DFT results

Q: What does r²SCANh give for Ga$_2$PSb in #8?
A: The computed smallest direct gap is 1.169 eV.

Q: What does HSE06+D3(BJ) give for HfSn$_2$Te$_6$ in #148 (pressurized to 2 GPa)?
A: The lowest optical phonon at the zone centre (negative if imaginary) is 33.87 cm⁻¹.